First-principles data

r2SCAN+rVV10 predicts that Bi3SnPt4Sr2 (P-4m2) has a R(450 nm) of 40 %, a R(550 nm) of 55 %, a R(633 nm) of 57 % and a R(650 nm) of 56 %.

HSE gives manganese(II) metasilicate (MnSiO3) (I4_1/a) a calculated energy gap of 4.15 eV.

r²SCAN predicts that Pd3Mg2Sc3 (P6_3/mcm) has an average atomic basin volume of scandium from Bader analysis of 13.7 Å^3, an average atomic basin volume of magnesium from Bader analysis of 6.1 Å^3 and an average atomic basin volume of palladium from Bader analysis of 32.3 Å^3.

r²SCAN predicts that RhBiAs (P21/c) has a plasma frequency of 0.85 eV, a Fermi velocity vF (rms) of 2.88 ×10⁵ m/s, an electrical resistivity times electron MFP of 218 ×10⁻¹⁶ Ω m², a plasma frequency along the direction where it is lowest of 0.57 eV, a maximum plasma frequency of 1.00 eV and a resistivity × MFP along the best axis of 159 ×10⁻¹⁶ Ω m².

r2SCAN+rVV10 gives C13H14Br2 (P-1) a B/G of 1.95, a vl of 2.89 km s⁻¹, a transverse acoustic velocity of 1.59 km s⁻¹, an average elastic wave velocity vm of 1.78 km s⁻¹, a characteristic Debye temperature Θ of 242 K and a minimum phonon thermal conductivity of 0.71 W/m-K.

r²SCAN gives Ir4MnTi3 (P4/mmm) a plasma frequency of 3.93 eV, a Fermi velocity vF (rms) of 3.58 ×10⁵ m/s, an electrical resistivity times electron MFP of 12.2 ×10⁻¹⁶ Ω m², a plasma frequency along the direction where it is lowest of 2.96 eV, a maximum plasma frequency of 4.34 eV and a resistivity × MFP along the best axis of 10.1 ×10⁻¹⁶ Ω m².

r²SCAN predicts that AlMg2Ca5 (Pbam) has a plasma frequency of 2.75 eV, a Fermi velocity vF (rms) of 3.54 ×10⁵ m/s, an electrical resistivity times electron MFP of 25.0 ×10⁻¹⁶ Ω m², a plasma frequency along the direction where it is lowest of 2.55 eV, a maximum plasma frequency of 2.86 eV and a resistivity × MFP along the best axis of 22.7 ×10⁻¹⁶ Ω m².

r2SCAN shifted to the HSE06 gap gives Pa2BaNa2O7 (I4/mmm) a n(0) of 1.87, an ε∞ of 3.51, a real refractive index (589 nm) of 1.91, an optical anisotropy Δn in the long-wavelength limit of 0.040, a birefringence at 589 nm of 0.040 and a νd of 37.

r²SCAN predicts that V2Ta2TiB6 (Cmmm) has an average atomic basin volume of titanium from Bader analysis of 8.2 Å^3, an average atomic basin volume of tantalum from Bader analysis of 12.7 Å^3, an average atomic basin volume of vanadium from Bader analysis of 9.3 Å^3 and an average atomic basin volume of boron from Bader analysis of 9.1 Å^3.

r2SCAN+U+rVV10 gives TiSrTlCl6 (Cc) an absolute value of the spin moment μS at the Ti site (SOC included) of 0.83 μ_B and a total spin magnetization with SOC of 1.00 μB per formula unit.

r2SCAN+rVV10 predicts that C10H13CuN3O7 (P-1) has a Vzz at the Cu nucleus of -12.7 ×10²¹ V/m², a Cu-site field-gradient asymmetry parameter of 0.15, a Cu quadrupolar coupling constant CQ (absolute value) of 67.7 MHz and a max. NQR freq. (Cu) of 34.0 MHz.

r²SCAN predicts that ScMg2Au6 (C2/c) has an average atomic basin volume of scandium from Bader analysis of 10.2 Å^3, an average atomic basin volume of magnesium from Bader analysis of 5.7 Å^3 and an average atomic basin volume of gold from Bader analysis of 23.2 Å^3.

r²SCAN predicts that ScBiSbO6 (P-31c) has a CIELAB lightness L* of 51, a color coordinate a* of -10, a CIE 1976 b* coordinate of 6 and a C*ab of 12.

Experimentally, LiReO4 (phase not stated) has a formation enthalpy of -253.4 kcal/mol (298 K). r²SCAN predicts that lithium rhenate(VII) (LiReO4) (P-1) has an E_form of -2.00 eV atom⁻¹.

r²SCAN predicts that AmRa2LiO6 (Fm-3m) has a spacing between the uppermost valence band and the next one of like spin of 0.67 eV.

r2SCAN+rVV10 gives copper tungsten sulfide (Cu2WS4) (P-42m) an average atomic basin volume of copper from Bader analysis of 13.3 Å^3, an average atomic basin volume of tungsten from Bader analysis of 14.2 Å^3 and an average atomic basin volume of sulfur from Bader analysis of 27.4 Å^3.

r²SCAN gives Sr3CuAg (C2/m) a Cu 3d orbital occupancy per atom of 9.9, a DOS-weighted average of E − EF over occupied Cu 3d states of -3.00 eV, an Ag 4d orbital occupancy per atom of 9.9 and a DOS-weighted average of E − EF over occupied Ag 4d states of -4.95 eV.

r2SCAN+U gives NiWO4 (P2/c) a mean atomic spin moment of nickel including its induced spin density of 2 μ_B.

r²SCAN gives lead pyroantimonate (Pb2Sb2O7) (Fd-3m) a magnetization of 0.013 T and a P(EF) of -89 %.

r²SCAN predicts that CuAgAuZn3 (P21/m) has a Cu 3d orbital occupancy per atom of 9.8, a DOS-weighted average of E − EF over occupied Cu 3d states of -3.15 eV, an Ag 4d orbital occupancy per atom of 9.9, a DOS-weighted average of E − EF over occupied Ag 4d states of -5.22 eV, an Au 5d orbital occupancy per atom of 9.8 and a DOS-weighted average of E − EF over occupied Au 5d states of -5.07 eV.

r2SCAN+rVV10 predicts that NaRb2Br3 (C2/c) has an electron effective mass of 0.38 m_0.

r2SCAN+rVV10 predicts that CdZn2Te3 (Cc) has a bulk modulus B0 of 49 GPa.

r²SCAN gives Be3(AsO4)2·2H2O (C2/c) an electron effective mass of 0.56 m_0.

r2SCAN+rVV10 gives C9H6N12S4Zn4 (R3m) a ρ_calc of 2.45 g cm⁻³.

r²SCAN predicts that CuPd3Sr2Sb4 (P-4m2) has a Cu quadrupolar coupling constant CQ (absolute value) of 1.95 MHz and a max. NQR freq. (Cu) of 0.976 MHz.

r2SCAN shifted to the HSE06 gap gives Fe2CaSrAs2F2 (P4mm) a refractive index at 589 nm (E ⊥ c) of 4.51 and a real part of the refractive index for E ∥ c at 589 nm of 2.87.

r2SCAN+rVV10 gives RhNiBa2 (R3m) an average interband contribution to Im(ε) in the 800–2500 nm range of 22.

r²SCAN gives lanthanum pyrosilicate (La2Si2O7) (C2/m) an energy separation between the two highest valence bands of 0.10 eV.

r2SCAN+SOC predicts that LiCd4Ge5O15H (P-1) has a magnitude of the valence-band spin splitting of 0.00 meV, a valence-band spin-splitting coefficient α of 0.00 eV Å, a conduction-electron spin splitting of 0.00 meV and a spin-splitting coefficient αCB of 0.00 eV Å.

r²SCAN predicts that L21 GaTiCo2 has an ε2 at 0.5 eV excluding the intraband (Drude) term of 13, an ε2 at 0.75 eV excluding the intraband (Drude) term of 12, an ε2 at 1 eV excluding the intraband (Drude) term of 13, an ε2 at 1.25 eV excluding the intraband (Drude) term of 13, an ε2 at 1.5 eV excluding the intraband (Drude) term of 15 and an ε2 at 2 eV excluding the intraband (Drude) term of 21.

HSE predicts that Rb2PuCl5 (Pnma) has a calculated Eg^dir of 3.48 eV.

r2SCAN+rVV10 predicts that SnBaH2Cl8 (P-1) has a Vzz at the Ba nucleus of -11.3 ×10²¹ V/m², a Ba-site field-gradient asymmetry parameter of 0.09, a Ba quadrupolar coupling constant CQ (absolute value) of 64.3 MHz, a max. NQR freq. (Ba) of 32.2 MHz, a Vzz at the Sn nucleus of 6.83 ×10²¹ V/m² and a Sn-site field-gradient asymmetry parameter of 0.77.